tetragonal potassium magnesium trichloride [P4/mbm], neutral Cl vacancy (2-fold site), simulation box of 40 atoms; PBEsol; net spin moment of the cell: 1 μB; largest spin moment on one atom: 0.061 μB
In5P3S3 [Pm], Zn substituting for In (next to 1 P and 3 S), 1 in 15; r2SCAN; net spin moment of the cell: 1 μB; largest spin moment on one atom: 0.412 μB